formula  symmetry  theory  result
Mn₃Al₂Si₄  I4/mmm, No. 139  r²SCAN  density 5.20 g/cc; cohesive energy (E_coh) 4.21 eV/atom; electronic DOS g(EF) 0.141 per eV per atom
YBiTe  P4/nmm, No. 129  r²SCAN+rVV10  density 7.95 g/cc; energy above the lowest-energy combination of other phases -9 meV/atom; cohesive energy (E_coh) 4.32 eV/atom; electronic DOS g(EF) 0.14 per eV per atom
W₂Se₃S  R3m, No. 160  r²SCAN+rVV10  density 8.80 g/cc; energy above the lowest-energy combination of other phases 12 meV/atom; cohesive energy (E_coh) 5.34 eV/atom
InAlO₂  R-3m, No. 166  r²SCAN  density 6.16 g/cc; energy above the lowest-energy combination of other phases 66 meV/atom; cohesive energy (E_coh) 5.31 eV/atom; electronic DOS g(EF) 0.00 per eV per atom